Simulation summary

## gaseous BMeBr2, name: dibromo(methyl)borane
r²SCAN-D4//ωB97X-D3(BJ) results
adiabatic ionization energy: 9.87 eV

## gaseous BH(NH2)2, name: diaminoborane
ωB97M-V//ωB97X-D3(BJ) results
remark: not checked against measurements
adiabatic ionization energy: 9.34 eV

## gaseous CHF2CFCH2F
ωB97M-V//ωB97X-D3(BJ) results
remark: not checked against measurements
adiabatic ionization energy: 8.62 eV

## gaseous Fe(CO)2(NO)2, name: dicarbonyldinitrosyliron
B2GP-PLYP-D3(BJ)//ωB97X-D3(BJ) results
remark: not checked against measurements
adiabatic ionization energy: 7.42 eV
vertical electron affinity: 0.76 eV
adiabatic electron affinity (AEA): 1.94 eV

## gaseous C7F8, name: octafluorotoluene
r²SCAN-D4//ωB97X-D3(BJ) results
adiabatic ionization energy: 9.45 eV

## gaseous SiH2I2, name: diiodosilane
PBE0-D3(BJ)//ωB97X-D3(BJ) results
remark: not checked against measurements
first adiabatic ionization energy (cation relaxes to a rearranged structure): 9.17 eV
adiabatic electron affinity (AEA): 1.25 eV
anion VDE: 2.57 eV

## gaseous PtO3, name: platinum trioxide
B2GP-PLYP-D3(BJ)//ωB97X-D3(BJ) results
remark: this method's mean absolute error is over its lab check's limit; the double hybrid and the other functionals disagree
adiabatic ionization energy: 11.86 eV

## gaseous SePh, name: phenylselenium
ωB97M-V//ωB97X-D3(BJ) results
remark: not checked against measurements
adiabatic ionization energy: 8.25 eV

## gaseous HfF3(OMe2), name: (dimethyl ether)trifluorohafnium
ωB97M-V//ωB97X-D3(BJ) results
remark: not checked against measurements
adiabatic ionization energy: 5.57 eV

## gaseous GeH(PH3), name: hydrido(phosphine)germanium
ωB97M-V//ωB97X-D3(BJ) results
remark: not checked against measurements
adiabatic ionization energy: 6.68 eV

## gaseous Pt(O2CH), name: (formato)platinum
r²SCAN-D4//ωB97X-D3(BJ) results
remark: not checked against measurements
adiabatic ionization energy: 8.49 eV
vertical electron affinity: 1.82 eV
EA_ad (rearranged anion structure): 2.34 eV
vertical detachment energy (VDE) of the structurally rearranged anion: 2.82 eV

## gaseous O2, name: oxygen
CCSD(T)//ωB97X-D3(BJ) results
adiabatic ionization energy: 12.03 eV
adiabatic electron affinity (AEA): 0.40 eV

## gaseous BH2(CF3), name: (trifluoromethyl)borane
r²SCAN-D4//ωB97X-D3(BJ) results
adiabatic ionization energy: 11.27 eV

## gaseous MoS3, name: molybdenum trisulfide
PBE0-D3(BJ)//ωB97X-D3(BJ) results
remark: not checked against measurements; the double hybrid and the other functionals disagree
first adiabatic ionization energy (cation relaxes to a rearranged structure): 8.35 eV

## gaseous AlMeCl2, name: dichloro(methyl)aluminium
r²SCAN-D4//ωB97X-D3(BJ) results
adiabatic ionization energy: 9.98 eV

## gaseous SiBr, name: bromosilylidyne radical
r²SCAN-D4//ωB97X-D3(BJ) results
adiabatic ionization energy: 7.42 eV

## gaseous SiCl(thf), name: chloro(tetrahydrofuran)silicon
ωB97M-V//ωB97X-D3(BJ) results
remark: not checked against measurements
adiabatic ionization energy: 5.45 eV

## gaseous Ga(C5Me5), name: (pentamethylcyclopentadienyl)gallium
PBE0-D3(BJ)//ωB97X-D3(BJ) results
remark: not checked against measurements; a structure keeps a stray imaginary mode
adiabatic ionization energy: 7.02 eV

## gaseous CI3, name: triiodomethyl radical
ωB97M-V//ωB97X-D3(BJ) results
adiabatic ionization energy: 7.53 eV

## gaseous Mo(C2H4)(CO)3, name: tricarbonyl(ethylene)molybdenum
ωB97M-V//ωB97X-D3(BJ) results
remark: not checked against measurements; far from the other functionals
adiabatic ionization energy: 7.25 eV

## gaseous Mn(CO), name: carbonylmanganese
CCSD(T)//ωB97X-D3(BJ) results
adiabatic ionization energy: 6.93 eV

## gaseous InH(NH2), name: amidohydridoindium
r²SCAN-D4//ωB97X-D3(BJ) results
remark: not checked against measurements; a structure keeps a stray imaginary mode
adiabatic ionization energy: 6.73 eV
adiabatic electron affinity (AEA): 1.45 eV
anion VDE: 1.69 eV

## gaseous n-C4F9, name: nonafluorobutyl radical
PBE0-D3(BJ)//ωB97X-D3(BJ) results
adiabatic ionization energy: 8.99 eV

## gaseous PF5, name: phosphorus pentafluoride
PBE0-D3(BJ)//ωB97X-D3(BJ) results
remark: not checked against measurements
IP_ad (cation is a complex of weakly interacting fragments): 12.96 eV
adiabatic electron affinity (AEA): 1.06 eV
anion VDE: 3.25 eV